formula  space group  case  method  r2SCAN plasma energy including any spin-orbit correction [eV]
Ir$_2$MgSc$_3$  P$\bar{3}$m1  spin-orbit: if heavy  the bands' velocities (r²SCAN, with PBEsol's spin-orbit correction)  3.25
AuCu3-type Ga$_3$Lu  -  -  the bands' velocities (r²SCAN, with PBEsol's spin-orbit correction)  7.46
SnSc$_4$N$_3$  P6$_3$/mmc  -  the bands' velocities (r²SCAN, with PBEsol's spin-orbit correction)  3.37
Pd$_8$LiSb$_2$  Immm  -  the bands' velocities (r²SCAN, with PBEsol's spin-orbit correction)  4.33
Hf$_4$N$_5$  I4/m  -  the bands' velocities (r²SCAN, with PBEsol's spin-orbit correction)  3.71
Ta2V3Si  P63/mmc  -  the bands' velocities (r²SCAN, with PBEsol's spin-orbit correction)  3.23
Y4ThN4  I4/m  -  the bands' velocities (r²SCAN, with PBEsol's spin-orbit correction)  3.48
kagome Bi$_5$Ti$_3$Cs  -  -  the bands' velocities (r²SCAN, with PBEsol's spin-orbit correction)  3.44
A15 Ta$_3$Sb  -  -  the bands' velocities (r²SCAN, with PBEsol's spin-orbit correction)  1.86
rock-salt BiSc  -  -  the bands' velocities (r²SCAN, with PBEsol's spin-orbit correction)  2.41
Au$_3$Ba$_2$Si  Imm2  spin-orbit: if heavy  the bands' velocities (r²SCAN, with PBEsol's spin-orbit correction)  2.70
PbZr$_3$N  Cmcm  -  the bands' velocities (r²SCAN, with PBEsol's spin-orbit correction)  3.20
IrZr$_4$  I4/m  -  the bands' velocities (r²SCAN, with PBEsol's spin-orbit correction)  4.02
Hf3Ru2  I4/mmm  spin-orbit: if heavy  the bands' velocities (r²SCAN, with PBEsol's spin-orbit correction)  3.54
GaRhTa  P$\bar{6}$2m  -  the bands' velocities (r²SCAN, with PBEsol's spin-orbit correction)  3.06
Ta$_2$Ge  Pnma  -  the bands' velocities (r²SCAN, with PBEsol's spin-orbit correction)  2.53